First-principles data

Within HSE06 on r²SCAN+rVV10 geometries, a superlattice of alternating (001) layers of anatase TiO<sub>2</sub> and SnO<sub>2</sub> (1:1 cation layers per repeat, no external stress) (remark: not checked against measurements) is found to have an energy relative to 0.5 anatase TiO2 + 0.5 rutile SnO2 of 224.4 meV per formula unit.